First-principles data

reaction Ru(chd)(CO)3* → Ru(CO)3* + chd* on Ru(0001) precovered with 7.5 O per nm², 1.59 nm² cell, chd: 1,3-cyclohexadiene by harmonic transition-state theory on RPBE//rev-vdW-DF2 (remark: only an estimate, as no saddle converged; may be too fast, as any rise to the separated fragments isn't counted) → log10(kf/s⁻¹) at 200 °C 0.1, log10(kf/s⁻¹) at 300 °C 3.0, log10(kf/s⁻¹) at 400 °C 5.0, log10 of the unblocked reaction probability per gas-surface encounter at 300 °C (no blocking by the layer) -17.8